- ScMgZn₁₇ (R3m): r2SCAN states at the Fermi level 0.23 per eV per atom
- Y₁₂Co₅Sn (Immm): r2SCAN states at Fermi level with spin-orbit coupling 0.49 per eV per atom